Calculated properties

| Crystal | Space group | Theory | Volume [Å³ per atom] |
|---|---|---|---|
| Cu$_2$Gd | No. 74 | r²SCAN+rVV10 | 17.6 |
| CaMgFeH6 | P-3m1 | GGA-PBE | 9.3 |
| AgSi$_2$BP$_4$ | No. 82 | HSEsol | 16.8 |
| AlNb$_4$C$_3$ | No. 194 | r2SCAN meta-GGA | 13.0 |